{"formula": "Sc3PtGa5", "sg": "P-62m", "case": "neutral Pt-on-Sc antisite, 27-atom cell", "xc": "GGA-PBEsol", "DOS within ~0.4 eV of EF [states/eV per atom]": 0.382}
{"formula": "Hf2GaSi2", "sg": "C2/m, #12", "xc": "r²SCAN", "DOS within ~0.4 eV of EF [states/eV per atom]": 0.382}
{"formula": "Ti3Pd5", "sg": "P4/mmm", "case": "Cd substituting for Ti (next to 9 Pd and 5 Ti), 8.33% Cd", "xc": "r²SCAN", "DOS within ~0.4 eV of EF [states/eV per atom]": 0.622}
{"formula": "δ-Sb2Te", "xc": "rVV10", "remark": "doubtful", "DOS within ~0.4 eV of EF [states/eV per atom]": 0.169}
{"formula": "Zr3Ga5", "sg": "Cmcm, #63", "case": "aluminum incorporated on the gallium sublattice (site 1 of 3), site fraction 1/20", "xc": "r²SCAN", "DOS within ~0.4 eV of EF [states/eV per atom]": 0.348}
{"formula": "CuCN2", "sg": "Cmcm, #63", "xc": "GGA-PBEsol", "DOS within ~0.4 eV of EF [states/eV per atom]": 0.311}
{"formula": "Cu2GeS3", "sg": "Imm2, #44", "case": "platinum incorporated on the germanium sublattice, site fraction 1/5", "xc": "v2-sregTM", "DOS within ~0.4 eV of EF [states/eV per atom]": 0.263}
{"formula": "Au4AgCu2Sn5", "sg": "P3m1", "case": "neutral Ag-on-Sn antisite (site 5 of 5), 36-atom cell", "xc": "mBEEF", "DOS within ~0.4 eV of EF [states/eV per atom]": 0.360}